First-principles data

According to optB88-vdW//r2SCAN+rVV10, (cyclopentadienyl)tris(dimethylamido)hafnium adsorbed on a full inhibitor layer of 1-octanethiol (bound by OctSH → C8H17S* + ½ H2; 6.1 per nm²) on bare Cu(111) (1.48 nm² cell) (remark: not checked against measurements) has an adsorption energy of the intact molecule, negative when bound of -0.72 eV.